Calculated properties

- SnTeO4 in Pnc2: r2SCAN shifted to the HSE06 gap photon energy at which the direct absorption coefficient reaches 1 μm⁻¹ 3.25 eV, calculated absorption onset relative to the band gap 0.32 eV, photon energy at which the direct absorption coefficient reaches 10 μm⁻¹ 4.16 eV, direct optical absorption coefficient α at λ = 589 nm 0.00 per μm, theoretical maximum power conversion efficiency of a 0.5 μm thick solar cell from direct absorption 2.3 %
- CeB2O4F in Pbca: r2SCAN+U shifted to the HSE06 gap photon energy at which the direct absorption coefficient reaches 1 μm⁻¹ 6.83 eV, calculated absorption onset relative to the band gap 2.17 eV, photon energy at which the direct absorption coefficient reaches 10 μm⁻¹ 7.86 eV, direct optical absorption coefficient α at λ = 589 nm 0.00 per μm, theoretical maximum power conversion efficiency of a 0.5 μm thick solar cell from direct absorption 0.0 %
- SnON in C2/m: r2SCAN+rVV10 shifted to the HSE06 gap photon energy at which the direct absorption coefficient reaches 1 μm⁻¹ 3.37 eV, calculated absorption onset relative to the band gap 0.39 eV, photon energy at which the direct absorption coefficient reaches 10 μm⁻¹ 3.40 eV, direct optical absorption coefficient α at λ = 589 nm 0.00 per μm, theoretical maximum power conversion efficiency of a 0.5 μm thick solar cell from direct absorption 1.6 %
- CrHgTlF6 in P312: r2SCAN+U shifted to the HSE06 gap photon energy at which the direct absorption coefficient reaches 1 μm⁻¹ 4.26 eV, calculated absorption onset relative to the band gap 0.29 eV, photon energy at which the direct absorption coefficient reaches 10 μm⁻¹ 4.43 eV, direct optical absorption coefficient α at λ = 589 nm 0.00 per μm, theoretical maximum power conversion efficiency of a 0.5 μm thick solar cell from direct absorption 0.0 %